Computed values

Compound & Space group & Method & Result \\
\hline
cobalt sulfate & Pnma & r2SCAN+U & E(VB) − E(VB−1) in the spin channel of the valence-band maximum 0.00 eV \\
C$_{8}$H$_{12}$Cl$_{4}$FeN$_{6}$ & P$\bar{1}$ & r2SCAN+rVV10 & E(VB) − E(VB−1) in the spin channel of the valence-band maximum 1.05 eV \\
KAg2GeF8 & P-1 & r2SCAN meta-GGA & E(VB) − E(VB−1) in the spin channel of the valence-band maximum 0.18 eV \\
SrAlCmO$_{4}$ & I4mm & r2SCAN meta-GGA & E(VB) − E(VB−1) in the spin channel of the valence-band maximum 0.05 eV \\
CuTiTeO$_{6}$ & C2/c & r2SCAN meta-GGA & E(VB) − E(VB−1) in the spin channel of the valence-band maximum 0.00 eV \\
Na$_{2}$CuHgBr$_{6}$ & P1 & r2SCAN+rVV10 & E(VB) − E(VB−1) in the spin channel of the valence-band maximum 0.18 eV \\
AmVSiO5 & P-1 & r2SCAN+U & E(VB) − E(VB−1) in the spin channel of the valence-band maximum 0.02 eV \\
NiHfBr6 & P-31c & r2SCAN+U+rVV10 & E(VB) − E(VB−1) in the spin channel of the valence-band maximum 0.00 eV \\
ordered K$_{1.5}$Na$_{0.5}$NpSe$_{3}$ & C2/m & r2SCAN+rVV10 & E(VB) − E(VB−1) in the spin channel of the valence-band maximum 0.08 eV \\
Na$_{2}$MnSnI$_{6}$ & R3 & r2SCAN+U+rVV10 & E(VB) − E(VB−1) in the spin channel of the valence-band maximum 0.10 eV \\
Fe$_{2}$O(CO$_{3}$)$_{2}$ & C2/c & r2SCAN+U+rVV10 & E(VB) − E(VB−1) in the spin channel of the valence-band maximum 0.04 eV \\
K2CmF6 & Immm & r2SCAN meta-GGA & E(VB) − E(VB−1) in the spin channel of the valence-band maximum 0.20 eV; depth of the opposite-spin valence-band top below the VBM 0.87 eV \\